Simulation summary

With r2SCAN+rVV10, we obtain for N/β-Si3N4(0001) (6.0 NH2 nm⁻², 6.0 NH nm⁻²) (coverage 0.67 per nm²) (remark: not checked against measurements; at best metastable, as a reacted form is lower in r2SCAN+rVV10; a bond of the surface opens) an adsorption energy (negative if bound) of -1.35 eV and an adsorption energy with respect to 1/2 N2(g) of 3.45 eV.
Calculations on CHCHCH adsorbed on the Co(0001) surface with rev-vdW-DF2 (remark: this method missed its lab check) yield a ΔE_form (ref. CH4(g) and H2(g)) of 2.88 eV.